According to LAK on r²SCAN geometries, an O atom (bonded to 2 In and 1 Ga; 3.98 Å from the defect) at an O vacancy (charge 0; the missing O was bonded to 2 Ga and 1 Zn; nearest metals Ga at 1.3 Å, Zn at 1.9 Å, Ga at 2.5 Å, Ga at 3.1 Å and Zn at 3.4 Å) in InGaZnO4 with an amorphous structure (remark: such values missed their lab check; a learned potential made the glass) has a nuclear quadrupole coupling constant C_Q of ¹⁷O of 3.65 MHz.